{"compound": "GaN (gallium(III) nitride)", "system": "interstitial F atom, charge -1, C3v symmetry, local vibrational mode: the 2nd highest of 4 found about its light atoms, mostly of atoms other than the defect's F, 2-fold degenerate", "method": "RPBE at r²SCAN's lattice", "remark": "further local modes may be missing", "harmonic wavenumber [cm-1]": 788}
{"compound": "clean Cu(111) surface", "system": "reaction Hf(NMe2)4 → C8H23HfN4* + H* (by C-H scission; Hf(NMe2)4 = tetrakis(dimethylamido)hafnium) at a full inhibitor layer of thiophene (bound by thiophene → C4H3S* + ½ H2; 4.7 per nm²), less one molecule per cell,, 1.48 nm² periodic slab model", "method": "r²SCAN+rVV10", "remark": "not checked against measurements; a product has no bond to the surface, and might desorb", "adsorbed-product state energy with respect to the isolated reactants [eV]": 0.08}
{"compound": "SiH2N(C(CH3)(NCH3))(CH3) adsorbed on Sc/Si-terminated ScSi(010) (axes c < a < b)", "method": "RPBE//rev-vdW-DF2", "remark": "the same calculation in rev-vdW-DF2 missed its lab check; the program warned about an electronic state", "ΔE_f [CH4(g)/NH3(g)/SiH4(g)/H2(g) reference] [eV]": 4.44}
{"compound": "AlN(0001) with 0.75 ML NH2 + 0.25 ML NH3 on the surface Al atoms", "system": "reaction RuCpEt(CO)2 → Ru(C5H5)Et(CO)* + CO (RuCpEt(CO)2 = dicarbonyl(cyclopentadienyl)(ethyl)ruthenium), at a gas pressure of 10 Pa, in a 1.00 nm² simulation cell", "method": "transition-state theory on HSE06-D3(BJ)//r²SCAN+rVV10", "remark": "not checked against measurements; the polar slab has an unscreened field", "−k_B d ln k_des/d(1/T) of the gaseous product at 250 °C [eV]": 0.12, "log10(k_des/s⁻¹) of the gaseous product at 250 °C": 12.4}
{"compound": "gas-phase dissociation MoCl5(OMe2)⁺ → MoCl4(OMe2)⁺ + Cl", "method": "ωB97M-V//ωB97X-D3(BJ)", "remark": "not checked against measurements; far from the other functionals", "energy of dissociation at 0 K [eV]": 1.04}
{"compound": "O vacancy binding two H atoms in amorphous In-Ga-Zn-O (In:Ga:Zn = 2:3:1)", "system": "mean across sites", "method": "HSE06 (relaxed in HSE06) + transition-state theory with r²SCAN prefactors", "remark": "a learned potential made the glass; not checked against measurements", "log10 hop frequency per second over the lowest barrier taking two H bonded to metals to one H bonded to a metal plus a hydroxyl, charge 0, 100 °C": -4.7, "log10 hop frequency per second over the lowest barrier taking two H bonded to metals to one H bonded to a metal plus a hydroxyl, charge 0, 250 °C": 0.4, "log10 hop frequency per second over the lowest barrier taking two H bonded to metals to one H bonded to a metal plus a hydroxyl, charge 0, 400 °C": 3.3}
{"compound": "wurtzite ZnO", "space_group": "P63mc", "system": "Cu on Zn's site next to interstitial H, charge +1, Cs symmetry, atom: the defect's H, with 1 O and 1 Cu as neighbours", "method": "r²SCAN", "valence angle ∠(O–H–Cu) [deg]": 168, "H···A distance (A = nearest acceptor faced by O–H, here O) [Å]": 2.52, "oxygen–oxygen distance from the donor to the closest acceptor that its O–H bond points towards [Å]": 3.34, "∠O–H···O (nearest acceptor faced by O–H) [deg]": 143}
{"compound": "SiHCH3* dissociation into CH3* and SiH* on the Co/Si-terminated CoSi(100) surface", "method": "optB88-vdW//rev-vdW-DF2", "remark": "not checked against measurements", "reaction energy for separately adsorbed reactants and products [eV]": 0.53}